DFT-PBEsol gives MnFe2Co4Ni2 in P3m1 (remark: doubtful) an elastic stiffness constant C13 of 96.92 GPa, an elastic stiffness constant C33 of 436.1 GPa, an elastic stiffness constant C44 of 78.72 GPa, a largest atomic spin magnetic moment of 2.216 μ_B, a Poisson's ratio (Voigt–Reuss–Hill average) of 0.305 and a longitudinal wave speed cL in a polycrystal of 6.050 km s⁻¹.